DFT results

HSE06 ΔSCF on r²SCAN geometries run on non-crystalline In–Ga–Zn oxide with [In]:[Ga]:[Zn] = 2:2:1, Zn atom (with a share of the trapped electrons; neighbours O at 2.03, 2.10 and 2.18 Å; nearest metal Ga at 2.50 Å; 4.5 Å from the defect) at interstitial H (charge -1; as a hydroxyl; nearest metals Zn at 2.5 Å, In at 2.7 Å, In at 2.8 Å, Ga at 2.9 Å and Zn at 2.9 Å) (remark: not checked against measurements; a learned potential made the glass; it may ionize in a larger cell; metals trap two of the electrons, and in HSE06 such forms are almost never as stable as charge +1; includes a lasting rearrangement of the glass; without the cell's charged background, about 0.2 eV higher per unit of positive charge) finished: Zn 2p binding energy relative to the average for zinc in the defect-free film = -0.27 eV